RPBE gives CoNiSn4 [P4/mmm, #123] (remark: without LO-TO splitting) a highest zone-center phonon of 188 cm⁻¹.
RPBE gives CaZn5 [P6/mmm, #191] a volume of 18 Å³ per atom.
PBEsol gives a sheet of Sn3Se4S2 (+2% uniaxial strain in its plane, at right angles to a shortest lattice vector) an ionization energy of 6.2 eV.
EAM (force field) gives Co4CuNi3 [Pmmm, #47] (under uniaxial strain of +3% in the [010] direction, other dimensions fixed) an energy relative to the unstrained cell of 6.590 meV/atom and a uniaxial stress, positive in tension of 6.075 GPa.
PBE predicts that NaS2Y [R-3m, #166] has an electron effective mass of 0.57 electron masses.
LDA gives O2V(B) [C2/m, #12] a magnetic moment of 0.3 μB per atom.
PET-MAD-S 1.6 (machine-learned potential) predicts that a nanosheet of Bi3S6Sb has a formation energy of -0.4 eV per atom.
MACE-MPA-0 (machine-learned potential) predicts that CuGdInO4 [I4mm, #107] (pressurized to 4 GPa) has a volume of 12 Å³ per atom.
HSE06@PBE gives CdO4Sn3 [P4mm, #99] a computed band gap of 0.9 eV.
PBEsol predicts that rock-salt HfN [Fm-3m] (remark: without LO-TO splitting) has a highest zone-center phonon of 511 cm⁻¹.
PBE+D4 predicts that Zn2GaAl3O8 [Cm] (-3% biaxial strain in the (010) plane) has an electron effective mass of 0.33 electron masses.
PBE0@PBE gives willemite-II N4Si3 a computed band gap of 6.2 eV. In experiments on N4Si3 (amorphous), the band gap is 5.0 eV (stoichiometric).
PBEsol predicts that Be2MgO5Zn2 [Cm, #8] (remark: doubtful) has a hole mass (harmonic mean over directions) of 1.732 m_e.
LDA predicts that Pt2SSe3 [Cm, #8] (remark: doubtful) has a density of states within about 0.2 eV of the Fermi level of 0.200 states/eV per atom.
PBE gives V4GaS8 [F-43m] (+2.4% uniaxial strain along [001], other dimensions held) (remark: doubtful: the average over energy may be far from the value at the Fermi level itself, and can even change the other way) a density of states within about 0.4 eV of the Fermi level of 0.408 states/eV per atom and a spin polarisation near the Fermi level of -29.53 %.
PBE gives ScInN2 [P-3m1] (+2.4% uniaxial strain along [0001]) a lowest optical phonon at the zone centre (negative if imaginary) of 66.75 cm⁻¹.
PBEsol gives MnNiPI [P3m1] (remark: doubtful: it includes the strain energy of another functional's geometry) a formation energy of -0.1 eV per atom.
LAK gives Sr2ScNbO6 [I4/m] (-1.5% uniaxial strain along [100]) (remark: doubtful: the result may have an error that comes from the set-up or the analysis) an electron effective mass of 0.86 electron masses.
PBE gives AlGa4P5 [Cm, #8] a formation energy of -0.5 eV per atom.
PBE gives Si2VZr [Pmc21, #26] a formation energy of -0.6 eV per atom.
AM05 gives B2 AlCo [Pm-3m, #221] (pressurized to 20 GPa) a density of states within about 0.2 eV of the Fermi level of 0.368 states/eV per atom and a mean Fermi velocity of 3.501 10⁵ m/s.
PBEsol predicts that Al2GaN6Sc3 [Cm, #8] (+3.38% shear deformation between [100] and [001]) has a hole mass (harmonic mean over directions) of 1.576 m_e, an energy relative to the unstrained cell of 4.472 meV/atom and a shear stress of 3.480 GPa.
MACE-MPA-0 (machine-learned potential) predicts that C2HfN5Ti6 [R3m, #160] (under biaxial strain of -1.2% in the (0001) plane) has a volume of 10 Å³ per atom.
GFN1-xTB (tight binding) predicts that Ge5Si3 [P3m1, #156] (+3.6% uniaxial deformation along [1-100]) has a lowest optical phonon at the zone centre (negative if imaginary) of 44.83 cm⁻¹.